Simulation summary

compound & system & theory & remark & E_f(EF,electrode) relative to molecular O₂ [eV] & energy to scavenge this O into the electrode by exchange with an inner N, which moves towards or into the interface (ΔE < 0 favourable) [eV] & energy cost of moving oxygen from this site into an existing nitrogen vacancy in the electrode (negative when favourable) [eV] & ΔE_seg of O from this site to the nearer interface (negative = favourable) [eV] \\
\hline
V_O in TiN(001)/m-HfO₂(010)/TiN(001) with 7.5 additional O/nm² & monoclinic HfO₂ region, 4.1 Å away from the last atomic plane of the electrode at interface 1, bonded to 3×Hf, 9.4×10¹³ cm⁻² & hybrid DFT (HSE06) & one site in one model; the defect moves or rebonds away from this site; includes another atom's leaving its site; only metastable here; includes a wider rearrangement of the stack; not checked against measurements & 5.85 & 5.28 & 1.11 & 3.58 \\